formula  space group  functional  formation energy [eV per atom]
WNi2Rh3  Cmmm  r2SCAN meta-GGA  -0.12
BaPdZnSi2  I-4m2  r2SCAN meta-GGA  -0.49